LaRuAsO (space group P4/nmm)
functional: PBEsol
D(E) averaged from about 0.2 eV below to about 0.2 eV above E_F: 0.269 states/eV per atom

ZrZnGa2 (space group P4/mmm)
functional: r2SCAN+SOC
D(E) averaged from about 0.2 eV below to about 0.2 eV above E_F: 0.224 states/eV per atom
average Fermi velocity: 9.687 10⁵ m/s

Sr2BiSbO6 (space group R-3), at p = 4 GPa
functional: r²SCAN
wavenumber of the lowest-lying optical phonon at the Brillouin zone centre (negative if imaginary): 66.29 cm⁻¹
mean high-frequency relative permittivity: 4.566
direction-averaged n(0): 2.137
optical anisotropy Δn (n_e − n_o): -0.084

CaTlInBrCl3 (space group Cm)
functional: r²SCAN
avg. NN distance (Br): 2.940 angstrom
avg. NN distance (Cl): 2.712 angstrom

ZrV2S4Se2 (space group P-3m1)
functional: rVV10
D(E) averaged from about 0.2 eV below to about 0.2 eV above E_F: 0.427 states/eV per atom
near-E_F spin polarization: 80.66 %
modulus of rigidity (Hill average): 22.93 GPa
Hill Young's modulus E_H: 57.72 GPa
elastic constant C11: 112.7 GPa
elastic constant C12: 34.07 GPa

SrGaPO (space group P3m1)
functional: PBEsol
m_h* (harmonic average over directions): 0.254 mₑ
modulus of rigidity (Hill average): 39.85 GPa
Hill Young's modulus E_H: 101.4 GPa
elastic constant C11: 146.8 GPa
elastic constant C12: 49.30 GPa

CrCo2In Heusler alloy
functional: PBEsol
magnetization M: 0.78 μ_B/atom
experiment: saturation moment per atom = 0.275 μB (Heusler)

Cu2CdSiSSe3 (space group Cm), uniaxial [100] strain of +1.6%
functional: PBEsol
energy difference ΔE with respect to the unstrained lattice: 1.231 meV/atom
uniaxial stress (+ tensile, − compressive): 1.177 GPa